Computed values

According to HSE06-D3//r2SCAN+rVV10, AlMe2(OiPr) adsorbed on Si(111), with one CH3 on each top Si atom (coverage 0.87 per nm², intact) (remark: not checked against measurements; counts from the monomer, though the vapour can be largely dimers) has an energy of adsorption, negative when adsorption is favorable of -0.55 eV.

At the DD-RSH-CAM level, a substitutional C impurity at the Sr site in ferroelectric Bi₂O₉SrTa₂ shows a trap level Et − Ev (2+/0) of 3.99 eV and a trap depth Ec − Et (2+/0) of 0.44 eV.